Simulation summary

crystal  system  functional  remark  shortest bond length Co-Co [Å]  longest bond length Co-Co [Å]  bond length Co-Cl (to the adsorbate) [Å]
adsorbate-free Co (0001) facet  surface Co atom (bonded to 9 Co, and to Cl of the adsorbate; level with the adsorbate-free surface's top heavy atom; one of 3 alike) beside the adsorbed product of the step WCl5 → WCl4* + Cl*, coverage 1.19 × 10¹⁴ cm⁻²  r2SCAN+rVV10  the program warned about the relaxation's electronic state; the product may have lower forms  2.41  2.54  2.32